DFT results

1. ScTe [P63/mmc], (11-20) surface, 10.2 Å film: r2SCAN electron work function 3.31 eV